Compound & Symmetry & Theory & Remark & DOS near E$_F$ (about ±0.4 eV) [states/eV per atom] \\
\hline
Ba$_2$InTe$_4$ & P2$_1$/m & TASK & doubtful & 0.017 \\